Simulation summary

PBE run on ordered Ge0.125Si0.875 (space group P-4m2, no. 115), neutral Ge on the Si site (GeSi) (site 2 of 4), 32-atom supercell at -3% (001) epitaxial strain finished: avg. 1NN radial relaxation around the defect (+ outward, − inward) = 0.037 Å, largest displacement magnitude among host-lattice atoms = 0.038 Å
PBEsol run on orthorhombic tridymite (silicon dioxide) (space group C222_1, no. 20), neutral Si vacancy (VSi), cell size N_atoms = 36 finished: avg. 1NN radial relaxation around the defect (+ outward, − inward) = -0.236 Å, largest displacement magnitude among host-lattice atoms = 0.979 Å